Within r²SCAN, AgAu2TlTiS4 (P-42m) (remark: doubtful: the cell and its end members may not have kept one structure) is found to have an energy of mixing ΔE_mix (reference states: Ag₃TlTiS₄ and Au₃TlTiS₄, both in space group P-43m) of 0.065 meV atom⁻¹. Within PBEsol+DMFT, trigonal RhNaRb₂I₆ (P-3m1) is found to have a max. long-lived d moment (PM state) of 0.022 Bohr magnetons and a highest instantaneous on-site magnetic moment of the d electrons of 1.122 Bohr magnetons. InB3N3P (R3m) was studied in r²SCAN (remark: without LO-TO splitting), where its ω_max(Γ) equals 1246 1/cm. Experimentally, LaAsO4 (P21/c) has a formation enthalpy of -1556.9 kJ/mol (298 K). Within r²SCAN, LaAsO4 (I41/a) is found to have a formation energy of -2.60 eV/atom. Within HSE06+BSE, rhombohedral ThSrCl₆ (R-3) (remark: doubtful) is found to have a binding energy E_bind of the lowest momentum-direct exciton of 1.998 eV, a lowest dipole-allowed exciton energy of 4.740 eV and an index of refraction at 589 nm (excitons included) of 1.810. Within AM05, BaRhSnGe2 (I4mm) (on the lattice of BaNiSnGe2) is found to have a N(E) within ~0.2 eV of EF of 0.336 states/eV per atom. Within r²SCAN, tetragonal Cu₂BaS₂ (I4₁/amd) (remark: without LO-TO splitting) is found to have an ω_max(Γ) of 394 1/cm. Within PBEsol+SOC, orthorhombic BiVTe (Pmn2₁) (remark: not the ground state) is found to have a net spin moment of 0.74 μB/atom. Within r²SCAN, Sr2Cu3O5 (Cmmm) is found to have a formation energy of -1.68 eV/atom. Sn3InN (Pm-3m) was studied in PBEsol, where its computed band-gap energy equals 0.00 eV. orthorhombic Ba₄SbCl₅ (Immm) was studied in r²SCAN (remark: doubtful), where its hole effective mass mh* harmonically averaged over directions equals 0.708 m_0. L21 InAg₂Y was studied in PBEsol, where its formation energy equals -0.42 eV/atom.